Calculated properties

r²SCAN-D4/SMD//B3LYP-D4 gives the aqueous cleavage of the Si-Si bond of SiH(OSiH3)(SiH3)-SiH3 (a cluster model of silicon's native oxide) by NH2O⁻ (3 further explicit waters, etchant at 1 mol/L, associative path) (remark: this method missed its lab check) a Gibbs energy barrier at 25 °C (largest rise from the reactants or any minimum reached first) of 53.4 kJ/mol and a log10 of the Eyring rate per bond in s⁻¹ (25 °C, 1 mol/L of etchant) of 3.4.
HSE06 hybrid DFT gives Sr on Hf's site next to W on Hf's site in monoclinic HfO2 (P21/c) (charge -1, spin 1/2, about C1 symmetry, nucleus: W with 7 O at 1.88 to 2.23 Å, part of the defect and with the most spin) (remark: transition-metal guests' couplings missed their lab check; the orbital term is left out, and may be large; the isotropic part lacks core polarization; in a test radical the isotropic part was over 25% off the all-electron value) an axial ¹⁸³W hyperfine coupling b (A∥ = a + 2b) of -32.1 MHz.
HSE06 on r²SCAN+rVV10 geometries predicts that polar orthorhombic Hf0.5Zr0.5O2 (space group 29) with cation-site Ba at 3.12% and compensating O vacancies on 1.56% of the O sublattice (coherent with the (001) plane of the polar phase at +1% biaxial strain, in its own most stable orientation, one SQS supercell (Zr16Hf15BaO63)) (remark: not checked against measurements) has a highest filled level relative to the polar Pca21 film's (aligned at the anions) of -0.02 eV and a lowest empty level relative to the polar Pca21 film's (aligned at the anions) of 0.06 eV.
r2SCAN meta-GGA predicts that near-interfacial V_O defect containing 2 added H atoms, a-HfO2 on a-SiO2 (1.5 Å into the a-SiO2 from interface 1) (remark: one site in one model; the carrier is trapped on other atoms nearby; includes a wider rearrangement of the stack; not checked against measurements) has a binding energy (positive if bound) relative to 2 free H atoms (Fermi level at the CBM of amorphous HfO2) of 5.70 eV.
transition-state theory on PBEsol with r²SCAN+rVV10's prefactor gives a single Mn adatom at an A step (with a square microfacet) of Cu(111) (remark: the same calculation in r2SCAN+rVV10 missed its lab check on barriers) a rate per path of descending the step by a hop (25 °C) of 110 s⁻¹, a rate per path of descending the step by a hop (100 °C) of 12000 s⁻¹, a rate per path of descending the step by a hop (250 °C) of 2.8e+06 s⁻¹ and a rate per path of descending the step by a hop (400 °C) of 5.5e+07 s⁻¹.
ωB97M-V/SMD//B3LYP-D4 predicts that the aqueous-phase Si-H oxidation of SiH3-H by H2O2 with HCl (3 additional explicit water molecules, 1 M preassociated etchant, single-step oxidation) (remark: this method missed its lab check) has a Gibbs energy of the reactant complex relative to the separated reactants (25 °C) of 27.7 kJ/mol, a Gibbs energy of the transition state relative to the separated reactants (Si-O forms, H-O forms, Si-H breaks, O-O breaks and H transfer, 25 °C) of 147.7 kJ/mol and a Gibbs energy of the product complex relative to the separated reactants (25 °C) of -410.8 kJ/mol.
PBEsol on HSE06 geometries gives the H_i-N_O associate in cubic Y2O3 (Ia-3, no. 206) (charge +1, spin 1/2, about C1 symmetry, nucleus: Y with 5 O at 2.19 to 2.29 Å, 1 H at 2.43 Å and 1 N at 2.44 Å, 2.44 Å from the atom with the most spin) (remark: this charge is never the stable one; the isotropic part lacks core polarization) an isotropic ⁸⁹Y hyperfine coupling a of -8.72 MHz and an axial ⁸⁹Y hyperfine coupling b (A∥ = a + 2b) of -7.30 MHz.
r²SCAN+rVV10 predicts that an isolated Ag adatom at the B-type step (triangular microfacet) on Pt(111) (remark: the slab's magnetism may be an artefact) has an energy at the step's foot relative to the terrace of -0.586 eV.